DFT results

Q: What does GGA-PBE give for rhombohedral ordered CdS0.5Se0.5 in R3m, #160 (+0.5% (0001) biaxial strain)?
A: The mean electron mass is 0.08 electron masses.